- Au2Ga3Zr2 (space group Cmcm): r2SCAN DOS(E_F) 0.37 per eV per atom